{"compound": "Ru(0001) with one hcp-bound O atom per four top-layer Ru atoms (2×2 periodicity)", "system": "C atom (in C5H5Ru; bonded to H, 2 C and Ru; one of 5 alike) of the adsorbed product of the step RuCp2 → Ru(C5H5)* + C5H5*, adsorbed at a surface density of 0.99 × 10¹⁴ per cm²", "method": "r2SCAN ΔSCF on r2SCAN+rVV10 geometries", "remark": "its lab check passed, but had no case like this; the product may have lower forms", "C 1s core-level binding energy relative to E_F (calibrated against one experimental peak) [eV]": 284.53}
{"compound": "(101) surface of α-cristobalite SiO2 with a single-silanol density of 4.9 nm⁻²", "system": "C atom (in C6H16NSi; bonded to 3 H and C; one of 2 alike) of the adsorbed product of the step O-H* + SiMe3(NEt2) → O-SiMe2(NEt2)* + CH4, adsorbed at a surface density of 0.61 × 10¹⁴ per cm²", "method": "HSE06 ΔSCF on r2SCAN+rVV10 geometries", "remark": "its lab check passed, but had no case like this; the product may have lower forms", "C 1s XPS peak position on a binding-energy scale zeroed at the adsorbate-free surface's vacuum level and calibrated with one measured line [eV]": 290.35}